formula & symmetry & system & theory & remark & ΔE relative to the P3m1 ordered structure (40% unlike pairs) [meV per atom] \\
\hline
AlGaIn₂N₄ & P3m1, #156 & P3m1 ordered phase, 10% dissimilar pairs & PET-OMat-S (machine-learned potential) & - & 1.798 \\
ordered GaTe₀.₅Se₀.₅ & P6̄m2, #187 & P6̄m2 ordered phase, 35% dissimilar pairs & PBEsol+D3 & doubtful: it includes the strain energy of another functional's geometry & 0.698 \\
Cd₄SSe₂Te & P3m1, #156 & P3m1 ordered phase, 20% dissimilar pairs & PET-MAD-S 1.6 (machine-learned potential) & - & 0.672 \\
ZnCd₂MgS₄ & P3m1, #156 & P3m1 ordered phase, 10% dissimilar pairs & MACE-MPA-0 (machine-learned potential) & - & -0.173 \\
Cd₄S₂SeTe & P3m1, #156 & P3m1 ordered phase, 20% dissimilar pairs & PBE+D3(BJ) & doubtful: it includes the strain energy of another functional's geometry & -2.320 \\
Mo₂NbTaC₂ & P3m1, #156 & P3m1 ordered phase, 20% dissimilar pairs & PET-OMat-S (machine-learned potential) & - & 7.305 \\